Calculated properties

1. amorphous La2Si2O7, reaction La-O + H2S → La-SH + H-O of one molecule with one La-O bond, at one 2.41 Å bond picked for a low transition state, with the attacked La bonded to 7 O, and the leaving O to 1 Si and 2 La at angles of 97° and 121° to the bond: transition-state theory on r2SCAN+rVV10 (remark: not checked against measurements; a learned potential made the glass; other bonds change too; the search is unsure in glasses with a metal; the attacked bond doesn't fully break; no tunnelling or back reaction) lg r at 400 °C (reaction frequency r per bond in s⁻¹, gas uptake equilibrated at 1 bar) 7.9, lg r at 900 °C (reaction frequency r per bond in s⁻¹, gas uptake equilibrated at 1 bar) 6.7
2. Hf2Si2O5N2 glass, reaction Hf-N + H2 → Hf-H + H-N of one molecule with one Hf-N bond, for a representative 2.22 Å bond between the Hf under attack (bound to 3 O, 4 N) and the leaving-group N (bound to 4 Hf, at 94°, 112° and 113° to the bond): transition-state theory on r2SCAN+rVV10 (remark: not checked against measurements; a learned potential made the glass; other bonds change too; may be several orders of magnitude too high; the search is unsure in glasses with a metal; the attacked bond doesn't fully break; includes a lasting rearrangement of the glass; no tunnelling or back reaction) lg r at 25 °C (reaction frequency r per bond in s⁻¹, gas uptake equilibrated at 1 bar) -23.6
3. Si30B8O72 glass (a borosilicate with cation ratio B:Si = 4:15), reaction Si-O + NH3 → Si-NH2 + H-O of one molecule with one Si-O bond, attack on Si bonded to 4 O, cleaving one typical 1.61 Å bond to O that bridges 2 Si at 153°: transition-state theory on r2SCAN+rVV10 (remark: not checked against measurements; the glass is a bond-switching model; other bonds change too; no tunnelling or back reaction) lg r at 400 °C (reaction frequency r per bond in s⁻¹, gas uptake equilibrated at 1 bar) -7.0, lg r at 900 °C (reaction frequency r per bond in s⁻¹, gas uptake equilibrated at 1 bar) -1.7